{"formula": "diamond cubic elemental silicon", "sg": "Fd-3m", "case": "N interstitial, in the q = +1 charge state", "xc": "DFT (r2SCAN)", "d_NN(N–Si) [Å]": 1.69, "N–Si distance (2nd to 3rd nearest Si atoms) [Å]": 1.79}
{"formula": "gas-phase dissociative ionization e⁻ + Ge(OH)(hfac) → Ge(hfac) + OH⁺ + 2 e⁻", "case": "hfac: hexafluoroacetylacetonato", "xc": "r2SCAN-D4//ωB97X-D3(BJ)", "remark": "not checked against measurements", "reaction threshold energy from thermochemistry at 0 K [eV]": 16.71}
{"formula": "the reaction CH3C(C)C(C)CH3* → CH3C(C)C(C)CH2* + H* on Ru(0001)", "xc": "r2SCAN+rVV10//rev-vdW-DF2", "remark": "not checked against measurements", "reaction energy with each species adsorbed separately [eV]": -0.20}
{"formula": "a-SiCN:H (39 at.% H, Si₃₆N₂₂C₂₈H₅₄)", "case": "reaction Si-C + CH3OH → Si-OCH3 + H-C of one molecule with one Si-C bond, for one representative 1.9 Å Si–C bond, attacked Si coordinated by 1 N and 3 C, leaving C by 1 H and 3 Si, at 104°, 110° and 121° to the breaking bond", "xc": "transition-state theory on r2SCAN+rVV10", "remark": "not checked against measurements; the glass is a bond-switching model; may be several orders of magnitude too high; no tunnelling or back reaction", "log₁₀ of the elementary-step rate constant in s⁻¹ once the molecule has reached the bond, at 25 °C": -41.2, "log10(r/s⁻¹) for the per-bond rate r at 25 °C and an equilibrium gas pressure of 1 bar": -41.3}
{"formula": "silicon (001) with a three-layer germanium overlayer and a clean (2×1) surface", "case": "reaction PH3(g) → PH2* + H* (dissociative adsorption) at the two atoms of one dimer (bare Ge and bare Ge), 2.36 nm² supercell", "xc": "transition-state theory on rev-vdW-DF2//r2SCAN+rVV10", "remark": "r2SCAN+rVV10 missed its lab check on barriers", "log10 of the rate in s⁻¹ per unoccupied site for gas-phase reactant at 1 Torr crossing the barrier at 400 °C": 1.0, "log10 of the rate in s⁻¹ per unoccupied site for gas-phase reactant at 1 Torr crossing the barrier at 600 °C": 1.4, "log10 of the rate in s⁻¹ per unoccupied site for gas-phase reactant at 1 Torr crossing the barrier at 800 °C": 1.6, "log10 of the rate in s⁻¹ per unoccupied site for gas-phase reactant at 1 Torr crossing the barrier at 1000 °C": 1.8, "log10 of the rate constant in s⁻¹ from the adsorbed state at 400 °C": 5.7, "log10 of the rate constant in s⁻¹ from the adsorbed state at 600 °C": 7.2}
{"formula": "gaseous GeH2(NMe3)", "xc": "PBE0-D3(BJ)", "dipole moment of the molecule, μ [D]": 4.64, "highest occupied molecular orbital (HOMO) energy [eV]": -5.50, "computed frontier orbital energy gap [eV]": 5.05, "zero-point vibrational energy [kJ/mol]": 360.3, "standard-state entropy at 298 K [J/(mol K)]": 357, "harmonic vibrational frequency of the most intense IR band [cm^-1]": 1856}
{"formula": "gaseous TiH4", "case": "name: titanium tetrahydride", "xc": "ωB97M-V//ωB97X-D3(BJ)", "remark": "spin-contaminated", "energy of the optimised, rearranged cation relative to the vertically ionised molecule [eV]": -4.17}
{"formula": "aqueous conversion of [Ru(C2H4NO2)(H2O)4]⁺ (octahedral, singlet, ligand bound by 1 amine N and 1 carboxyl O) to [Ru(C2H4NO2)(H2O)5]⁺ (octahedral, singlet, ligand bound by 1 amine N)", "case": "balanced by liquid water; ligand, in any protonation state: glycinate", "xc": "LC-ωPBE-D3(BJ)/SMD//B3LYP-D4 with no outer waters", "remark": "not checked against measurements", "change in standard Gibbs free energy at 25 °C [kJ/mol]": 39.8}